DFT results

As at the bcc Mo Σ9 (114)[1-10] symmetric tilt GB, 1 solute atom per 0.84 nm² by r2SCAN (remark: this method missed its lab check) => segregation energy from a substitutional site in bulk Mo (negative if bound) (most stable site) -1.60 eV